Calculated properties

Within transition-state theory on HSE06-D3(BJ)//r²SCAN+rVV10, (cyclopentadienyl)trimethoxohafnium adsorbed on a full inhibitor layer of aniline (bound by aniline + OH* → C6H6N* + H2O; 4.2 per nm²), less one molecule per cell, on a-HfO2 with a surface OH coverage of 6.7 per nm² (1.19 nm² cell) (remark: not checked against measurements; it binds more strongly between the inhibitors; one patch of a glass that a learned potential made; rates may be too high at low temperature; with estimated vibrations) is found to have an Arrhenius activation energy for molecular desorption (250 °C) of 0.96 eV, a base-10 logarithm of the rate constant for desorption of the intact molecule in s⁻¹ at 150 °C of 6.9, a base-10 logarithm of the rate constant for desorption of the intact molecule in s⁻¹ at 250 °C of 9.1 and a base-10 logarithm of the rate constant for desorption of the intact molecule in s⁻¹ at 350 °C of 10.6.